Al/Ir(111) adlayer system with atomic Al, in-plane cell area 1.03 nm² by r2SCAN+rVV10//rev-vdW-DF2 (remark: not checked against measurements) => integral formation energy per adsorbate at 1.0 nm⁻², Al(s) reference -1.29 eV, integral formation energy per adsorbate at 3.9 nm⁻², Al(s) reference -1.36 eV, integral formation energy per adsorbate at 5.8 nm⁻², Al(s) reference -1.41 eV, integral formation energy per adsorbate at 7.8 nm⁻², Al(s) reference -1.39 eV, integral formation energy per adsorbate at 9.7 nm⁻², Al(s) reference -1.36 eV, integral formation energy per adsorbate at 11.6 nm⁻², Al(s) reference -1.33 eV
SiF overlayer on NiSi(010) (mixed Ni/Si termination, b < a < c), in-plane cell area 1.16 nm² by RPBE//rev-vdW-DF2 (remark: not checked against measurements) => adlayer formation energy per adsorbate at 0.9 nm⁻², from HF(g), SiH4(g) and H2(g) -1.69 eV, adlayer formation energy per adsorbate at 6.9 nm⁻², from HF(g), SiH4(g) and H2(g) -1.72 eV, adlayer formation energy per adsorbate at 8.7 nm⁻², from HF(g), SiH4(g) and H2(g) -1.39 eV, adlayer formation energy per adsorbate at 10.4 nm⁻², from HF(g), SiH4(g) and H2(g) -1.15 eV, adlayer formation energy per adsorbate at 12.1 nm⁻², from HF(g), SiH4(g) and H2(g) -0.97 eV, adlayer formation energy per adsorbate at 13.0 nm⁻², from HF(g), SiH4(g) and H2(g) -0.81 eV
OH* adlayer on Si-terminated ZrSi2(021) (cell axes c < a < b), in-plane cell area 0.92 nm² by r2SCAN+rVV10//rev-vdW-DF2 (remark: not checked against measurements; the surface itself rearranges) => adsorbate formation energy averaged over the layer, 8.7 nm⁻², with chemical potentials set by H2O(g) and H2(g) -1.28 eV
Si-terminated RhSi(011) surface (MnP type, axes b < a < c) with adsorbed Rh atoms, in-plane cell area 1.58 nm² by rev-vdW-DF2 (remark: not checked against measurements; the surface itself rearranges; lies above a mixture of thinner and denser layers in rev-vdW-DF2) => integral formation energy per adsorbate at 7.6 nm⁻², Rh(s) reference 0.44 eV, integral formation energy per adsorbate at 10.1 nm⁻², Rh(s) reference 0.38 eV, integral formation energy per adsorbate at 15.2 nm⁻², Rh(s) reference 0.33 eV
SiH3/Ru(0001), in-plane cell area 1.02 nm² by RPBE//rev-vdW-DF2 (remark: at best metastable in rev-vdW-DF2) => adsorbate formation energy averaged over the layer, 2.0 nm⁻², with chemical potentials set by SiH4(g) and H2(g) -1.93 eV, adsorbate formation energy averaged over the layer, 2.9 nm⁻², with chemical potentials set by SiH4(g) and H2(g) -1.83 eV, adsorbate formation energy averaged over the layer, 3.9 nm⁻², with chemical potentials set by SiH4(g) and H2(g) -1.76 eV, adsorbate formation energy averaged over the layer, 4.9 nm⁻², with chemical potentials set by SiH4(g) and H2(g) -1.68 eV
an adlayer of OH on Ni(111), 0.85 nm² cell by RPBE//rev-vdW-DF2 (remark: not checked against measurements; at best metastable in rev-vdW-DF2) => adsorbate formation energy averaged over the layer, 14.2 nm⁻², with chemical potentials set by H2O(g) and H2(g) 0.64 eV, adsorbate formation energy averaged over the layer, 15.3 nm⁻², with chemical potentials set by H2O(g) and H2(g) 0.79 eV
CH3C adlayer on the Si-terminated NbSi2 (10-12) facet, in-plane cell area 1.53 nm² by optB88-vdW//rev-vdW-DF2 (remark: not checked against measurements) => adsorbate formation energy averaged over the layer, 0.7 nm⁻², with chemical potentials set by CH4(g) and H2(g) 1.31 eV, adsorbate formation energy averaged over the layer, 2.6 nm⁻², with chemical potentials set by CH4(g) and H2(g) 1.39 eV, adsorbate formation energy averaged over the layer, 3.9 nm⁻², with chemical potentials set by CH4(g) and H2(g) 1.51 eV, adsorbate formation energy averaged over the layer, 4.6 nm⁻², with chemical potentials set by CH4(g) and H2(g) 1.63 eV
N(CH3)2 overlayer on ScSi(010) (mixed Sc/Si termination, c < a < b), in-plane cell area 1.16 nm² by r2SCAN+rVV10//rev-vdW-DF2 (remark: not checked against measurements; the program warned about an electronic state) => adlayer formation energy per adsorbate at 4.3 nm⁻², from CH4(g), NH3(g) and H2(g) 0.96 eV, adlayer formation energy per adsorbate at 6.0 nm⁻², from CH4(g), NH3(g) and H2(g) 1.32 eV
CH3O adsorbed on N/Ti-terminated TiN(100), in-plane cell area 1.07 nm² by RPBE//rev-vdW-DF2 (remark: not checked against measurements) => adlayer formation energy per adsorbate at 9.3 nm⁻², from CH4(g), H2O(g) and H2(g) 0.92 eV, adlayer formation energy per adsorbate at 10.2 nm⁻², from CH4(g), H2O(g) and H2(g) 1.11 eV, adlayer formation energy per adsorbate at 11.2 nm⁻², from CH4(g), H2O(g) and H2(g) 1.30 eV
CH3C adsorbed on Al/Sc-terminated Al3Sc(111), in-plane cell area 1.16 nm² by optB88-vdW//rev-vdW-DF2 (remark: not checked against measurements; the surface itself rearranges; at best metastable in rev-vdW-DF2) => adsorbate formation energy averaged over the layer, 10.3 nm⁻², with chemical potentials set by CH4(g) and H2(g) 2.24 eV
overlayer of O atoms on C49-TiSi2(021) (Si termination, a < c < b), in-plane cell area 1.36 nm² by rev-vdW-DF2 (remark: not checked against measurements) => mean formation energy per adsorbate at 0.7 per nm², against O2(g) -3.75 eV, mean formation energy per adsorbate at 2.2 per nm², against O2(g) -3.74 eV, mean formation energy per adsorbate at 3.7 per nm², against O2(g) -3.71 eV
SiH3 adlayer/TiSi(210) (Si-terminated, b < c < a), in-plane cell area 0.97 nm² by optB88-vdW//rev-vdW-DF2 (remark: not checked against measurements) => adsorbate formation energy averaged over the layer, 1.0 nm⁻², with chemical potentials set by SiH4(g) and H2(g) -0.84 eV, adsorbate formation energy averaged over the layer, 2.1 nm⁻², with chemical potentials set by SiH4(g) and H2(g) -0.88 eV, adsorbate formation energy averaged over the layer, 3.1 nm⁻², with chemical potentials set by SiH4(g) and H2(g) -0.87 eV, adsorbate formation energy averaged over the layer, 4.1 nm⁻², with chemical potentials set by SiH4(g) and H2(g) -0.86 eV, adsorbate formation energy averaged over the layer, 5.1 nm⁻², with chemical potentials set by SiH4(g) and H2(g) -0.78 eV, adsorbate formation energy averaged over the layer, 6.2 nm⁻², with chemical potentials set by SiH4(g) and H2(g) -0.66 eV